First-principles data

compound  system  functional  shortest Cu-Cu bond distance [Å]  longest Cu-Cu bond distance [Å]  d(Cu–O_ads) [Å]
bare Cu(111)  surface Cu atom (bonded to 9 Cu, and to O of the adsorbate; 0.1 Å above the adsorbate-free surface's top heavy atom) beside intact adsorbed acetic acid, coverage 1.14 per nm²  r²SCAN+rVV10  2.53  2.58  2.07